Calculated properties

orthorhombic InAlMgS$_{4}$ (P222); TM; conduction-band effective mass 0.26 mₑ
cubic SnPtLaLi (F-43m); rMS-RPBEl (remark: doubtful); conduction-band effective mass 0.53 mₑ
monoclinic RuRb$_{4}$O$_{4}$ (C2/m); DFT-HSE06; conduction-band effective mass 3.65 mₑ
Rb4SSe (P4/mmm); DFT-r2SCAN; conduction-band effective mass 0.34 mₑ
CuCdInS3 (Cm); DFT-r2SCAN (remark: doubtful: the gap is so narrow that the bands may be inverted); conduction-band effective mass 0.08 mₑ
rhombohedral Al$_{4}$GaSb$_{2}$As$_{3}$ (R3m); DFT-HSE06; conduction-band effective mass 0.10 mₑ
tetragonal B$_{2}$PN (I-42d); DFT (LDA); conduction-band effective mass 0.33 mₑ
monoclinic Zn$_{2}$HgCdMg$_{2}$Te$_{6}$ (P2); DFT-PBEsol; conduction-band effective mass 0.06 mₑ
Au2ZnSnS3Se (P1); DFT-r2SCAN; conduction-band effective mass 0.54 mₑ
trigonal Cd$_{8}$S$_{7}$O (P3m1); WC; conduction-band effective mass 0.10 mₑ
rhombohedral TaAlSn$_{2}$O$_{6}$ (R-3); DFT-r2SCAN (remark: doubtful); conduction-band effective mass 0.55 mₑ
AgCuF6 (R-3); HISS; conduction-band effective mass 3.15 mₑ